Calculated properties

cubic ZrAuCu4 (space group F-43m, cubic), neutral Cu on the Zr site, 24-atom supercell, referenced to the pure elements
functional: r2SCAN+SOC
defect formation energy: 2.5 eV

monoclinic U3Cu4Ge4 (space group C2/m, monoclinic), As on the Ge site (6-fold site), 1/12 substitution
functional: GGA-PBEsol
density of states within about 0.4 eV of the Fermi level: 1.594 states/eV per atom
spin polarisation near the Fermi level: 75.25 %
net spin moment of the cell: 22.15 μB
largest spin moment on one atom: 2.059 μB

triclinic SrCaMg4Al4N8 (space group P1, triclinic)
functional: HSE
volume: 12 Å³ per atom

orthorhombic Ti3MoCo2Si3(010) surface (space group Amm2, orthorhombic), film 21.5 angstroms in thickness
functional: r²SCAN
work function: 4.1 eV

monoclinic Cu5Si2S7 (space group C2, monoclinic), neutral S self-interstitial, 28-atom supercell, referenced to the pure elements
functional: HSE
remark: doubtful: it includes the strain energy of another functional's geometry
defect formation energy: 2.3 eV

FeNi2, (001) film, approximately 9 Å thick
functional: r²SCAN
density of states within about 0.2 eV of the Fermi level: 0.640 states/eV per atom
spin polarisation near the Fermi level: -57.25 %
largest spin moment on one atom: 3.303 μB

tetragonal Au12Cu3Zn (space group P4/mmm, tetragonal), neutral missing Cu atom (site 2 of 2), cell size N_atoms = 32
functional: r²SCAN
density of states within about 0.4 eV of the Fermi level: 0.280 states/eV per atom

rhombohedral AgZn5Ga4 (space group R-3m, rhombohedral), neutral missing Ag atom, cell size N_atoms = 40
functional: r2SCAN+SOC
density of states within about 0.4 eV of the Fermi level: 0.268 states/eV per atom

orthorhombic La3CuO6 (space group Cmc2_1, orthorhombic), neutral missing O atom (site 2 of 4), 40-atom supercell, referenced to the pure elements
functional: r²SCAN
defect formation energy: 1.0 eV

trigonal Co3AuSn2(10-10) surface (space group P-3m1, trigonal), film 14.9 angstroms in thickness
functional: r²SCAN
work function: 4.4 eV

tetragonal V4Cr3Ga (space group P4/mmm, tetragonal), neutral missing Cr atom (site 1 of 3), 32-atom supercell, referenced to the pure elements
functional: PET-OMat-S (machine-learned potential)
defect formation energy: 2.5 eV

cubic MnNi3Se4 (space group P-43m, cubic)
functional: HSE
remark: doubtful: the average over energy may be far from the value at the Fermi level itself, and can even change the other way
density of states within about 0.4 eV of the Fermi level: 0.385 states/eV per atom

orthorhombic PbTi2O5(100) surface (space group Pmmn, orthorhombic), film 9.3 angstroms in thickness
functional: HSE
calculated smallest direct gap: 4.096 eV

SrHF (space group P4/nmm), (101) surface, 13.3 Å film
functional: HSE
surface energy: 0.3 J/m²

hexagonal GaTe (space group P6_3/mmc, hexagonal), Nb on the Ga site, 1/16 substitution
functional: LDA
remark: doubtful: a missing or small moment may come from starting with too little spin, or none
substitution energy: 2.5 eV

monoclinic InGa3N2Sb2 (space group Cm, monoclinic)
functional: MACE-MPA-0 (machine-learned potential)
volume: 20 Å³ per atom

tetragonal La2Rh4AgSb3 (space group P-4m2, tetragonal), neutral La on the Rh site (site 2 of 3), 30-atom supercell, referenced to the pure elements
functional: vdW-DF3-opt2
remark: doubtful: it includes the strain energy of another functional's geometry
defect formation energy: 1.4 eV

orthorhombic LaInPo2 (space group Amm2, orthorhombic), neutral Cu in an interstitial position, 24-atom supercell, referenced to the pure elements
functional: optB86b-vdW
remark: doubtful: it includes the strain energy of another functional's geometry
defect formation energy: 1.0 eV

monoclinic Hf3Nb3TiC7 (space group Cm, monoclinic), neutral missing Hf atom (site 3 of 3), cell size N_atoms = 42
functional: r²SCAN
mean outward shift of the defect site's first shell of neighbours: 0.101 Å
largest shift of a host atom: 0.107 Å

rhombohedral Ta3W (space group R-3m, rhombohedral), neutral H in an interstitial position, cell size N_atoms = 32
functional: HSE
density of states within about 0.4 eV of the Fermi level: 0.838 states/eV per atom

trigonal Y3Ir2NiAl3 (space group P31m, trigonal), neutral Al self-interstitial, cell size N_atoms = 27
functional: HISS
density of states within about 0.4 eV of the Fermi level: 0.388 states/eV per atom

tetragonal SrZn2AlSi(100) surface (space group I4mm, tetragonal), film 8.5 angstroms in thickness
functional: r2SCAN+D3(BJ)
density of states within about 0.2 eV of the Fermi level: 0.380 states/eV per atom

monoclinic MnAsSe (space group P2_1/c, monoclinic)
functional: GGA-PBEsol
net moment: 0.3 μB per atom

hexagonal Y3Sc3RhPbSi (space group P-6, hexagonal)
functional: PET-OMAD-S (machine-learned potential)
volume: 23 Å³ per atom

orthorhombic K2Ag2ZrTe4 (space group C222, orthorhombic), vanadium on the Zr site, 1/4 substitution
functional: DD-RSH-CAM
remark: doubtful: the step to a band edge, which was taken from another method's bands, may not hold here
calculated widest gap near the Fermi level: 1.845 eV
calculated gap between filled and empty levels: 1.845 eV

monoclinic Y2C3N6 (space group C2/m, monoclinic), Al on the C site (site 1 of 2), 1/9 substitution
functional: HSE
lattice constant a: 14.42 Å
lattice constant b: 3.763 Å
lattice constant c: 5.251 Å
change in volume per atom: 1.078 %

Heusler MgPd2Sb(110) surface, film 9.1 angstroms in thickness
functional: HSE03+SOC
remark: doubtful: it includes the strain energy of another functional's geometry
surface energy: 0.8 J/m²

orthorhombic CaCu2O3 (space group Pmmn, orthorhombic), Pd on the Cu site, 1/16 substitution
functional: HSE
density of states within about 0.4 eV of the Fermi level: 0.188 states/eV per atom

ZnGeN2 (space group I-42d), neutral N vacancy, 32-atom cell, from the pure elements
functional: r²SCAN
remark: doubtful: it includes the strain energy of another functional's geometry
defect formation energy: 3.2 eV

tetragonal VRh6Al (space group P4/mmm, tetragonal), Ni on the Rh site (site 2 of 2), 1/24 substitution
functional: HSE
density of states within about 0.4 eV of the Fermi level: 0.486 states/eV per atom

Cs3RbK2Sb2 (space group P3m1)
functional: GGA-PBEsol
remark: doubtful: the gap is so narrow that the bands may be inverted
hole mass (harmonic mean over directions): 1.185 m_e

monoclinic Ga8P3As5 (space group P2, monoclinic), neutral missing P atom (site 2 of 2), 32-atom supercell, referenced to the pure elements
functional: GGA-PBEsol
defect formation energy: 3.3 eV